DFT results

HSE03 predicts that a neutral Sb vacancy (site 1 of 2) in Sc6AsP2Sb3 (C2/m) (36-atom cell) has a mean density of states in a window of roughly ±0.4 eV centred on EF of 0.263 states/eV per atom.
PBEsol+DMFT gives Mg2Rh3Ge2 (R-3m) a maximum dynamically screened moment of a d shell in the paramagnetic state of 0.052 μB and a largest instantaneous d-shell magnetic moment of 1.146 μB.
DFT-r2SCAN gives As_S (site 5 of 6) in monoclinic NaP2SbS6 (P21, #4) (substitution level 1/24) a M_tot per cell of 1 μB and a highest spin moment of any atom of 0.355 μB.
HISS predicts that an orthorhombic Cd2HgS2Te(010) slab (Imm2, #44) (t_film = 12.9 Å) has a computed Eg (direct) of 1.644 eV.